[DFT (PBEsol)] cubic Rb₂TaNbO₆ (rubidium tantalum niobium oxide) in Fm3̄m, #225: wavenumber of the lowest-lying optical phonon at the Brillouin zone centre (negative if imaginary) = -164.1 cm⁻¹, ε∞ (isotropic average) = 6.303, polarization-averaged long-wavelength refractive index = 2.511, birefringence (ne − no) = 0.000
[DFT-LDA] TiWVC2 in R3m, +3.6% biaxial strain in the (0001) plane, other dimensions held: density of states within about 0.2 eV of the Fermi energy = 0.453 states/eV per atom
[DFT (PBE)] orthorhombic NiPdGeSi in Pmm2, #25, under an applied pressure of 1.5 GPa: a = 3.333 Å, b-axis length = 3.341 Å, cell parameter along the c axis = 4.975 Å, crystallographic density Dx = 7.967 g/cm³, mean nearest-neighbour distance = 2.384 Å, distance from palladium to the closest atom in its first coordination shell = 2.394 Å
[DFT (PBEsol)] GaAl3O6 in R3: static dielectric constant ε0 = 11.3